formula  system  theory  remark  net W growth per cycle (200 °C) [atoms/nm²]  net W growth per cycle (300 °C) [atoms/nm²]  net W growth per cycle (400 °C) [atoms/nm²]
thermal ALD cycle W(C$_6$H$_6$)$_2$ / purge / CH$_3$OH / purge for W on W(110)  doses: 10 Pa for 2 s then 100 Pa for 10 s, with 5 s purges  a mean-field microkinetic model on r2SCAN+rVV10//rev-vdW-DF2 (worse than guessing on published processes)  this model missed its lab check; the model has no sink for the precursor's carbon, so any that stays limits growth; saturation is unsure, as dense layers rebuild the surface; no growth of W, with solid C favoured; that may be false, as this functional puts deposition too far uphill  0.00  0.00  0.00